1. tetragonal Ti-Al compound Ti2Al (space group I4/mmm, No. 139), zinc at the aluminum position (ZnAl), on 1 of 9 sublattice sites: DFT-HSE06 density of states within about 0.4 eV of the Fermi level 0.448 states/eV per atom
2. monoclinic Mo2Se3Te (space group Pm, No. 6): rVV10 density of states within about 0.4 eV of the Fermi level 0.341 states/eV per atom
3. hexagonal Sc6AgTe2 (scandium silver telluride) (space group P-62m, No. 189), neutral silver antisite on the tellurium site (AgTe), calculated in a cell of 27 atoms: OFR2 density of states within about 0.4 eV of the Fermi level 1.196 states/eV per atom
4. monoclinic Fe2Se2S (space group C2, No. 5): DFT-PBEsol density of states within about 0.4 eV of the Fermi level 0.817 states/eV per atom, energy of mixing from Fe2Se3 and Fe2S3 in the R-3c structure 14.13 meV/atom
5. CuAlSe2 (space group R3m), Zn substituting for Al, 1 in 7: MS1 density of states within about 0.4 eV of the Fermi level 0.155 states/eV per atom
6. hexagonal Co2Ni2InSb (cobalt nickel indium antimonide) (space group P-6m2, No. 187), neutral indium antisite on the cobalt site (InCo), calculated in a cell of 36 atoms: DFT-r2SCAN (remark: not the ground state) density of states within about 0.4 eV of the Fermi level 0.517 states/eV per atom, spin polarisation near the Fermi level -45.11 %, largest spin moment on one atom 1.699 μB
7. tetragonal Ta-Nb-W compound TaNbW2 (space group P4/mmm, No. 123): r2SCAN+SOC density of states within about 0.4 eV of the Fermi level 0.749 states/eV per atom
8. tetragonal Sn4SbAs2 (space group I-42m, No. 121), cadmium at the antimony position (CdSb), on 1 of 5 sublattice sites: mBEEF density of states within about 0.4 eV of the Fermi level 0.288 states/eV per atom
9. cubic Rh-In compound Rh7In (space group Fm-3m, No. 225), neutral missing rhodium atom (VRh) (next to 12 Rh), calculated in a cell of 32 atoms: r2SCAN+rVV10 density of states within about 0.4 eV of the Fermi level 1.033 states/eV per atom
10. Cu15In4 (space group P4/mmm), Pt substituting for Cu (site 2 of 6), 6.67% Pt: DFT-PBEsol density of states within about 0.4 eV of the Fermi level 0.301 states/eV per atom
11. MoRu5Al4 (space group P4/mmm), In substituting for Al (8-fold site), 1 in 16: TM density of states within about 0.4 eV of the Fermi level 0.707 states/eV per atom
12. MoPd9Ag2 (space group P4/mmm), Cu substituting for Pd (site 1 of 4), 1 in 18: WC density of states within about 0.4 eV of the Fermi level 0.950 states/eV per atom
13. rhombohedral SnSiGe2 (space group R3m, No. 160), scandium at the tin position (ScSn) (site 2 of 2), on 1 of 8 sublattice sites: DFT-PBEsol density of states within about 0.4 eV of the Fermi level 0.154 states/eV per atom
14. monoclinic Ba2CaPt7B2 (barium calcium platinum boride) (space group C2/m, No. 12), neutral platinum antisite on the barium site (PtBa), calculated in a cell of 36 atoms: rev-vdW-DF2 density of states within about 0.4 eV of the Fermi level 0.337 states/eV per atom
15. tetragonal Nb-Rh compound NbRh (space group P4/mmm, No. 123), cobalt at the niobium position (CoNb), on 1 of 16 sublattice sites: DFT-r2SCAN density of states within about 0.4 eV of the Fermi level 0.760 states/eV per atom
16. cubic Ta-Ir compound Ta7Ir (space group Pm-3, No. 200), neutral oxygen interstitial (O_i), calculated in a cell of 32 atoms: DFT-PBEsol density of states within about 0.4 eV of the Fermi level 0.812 states/eV per atom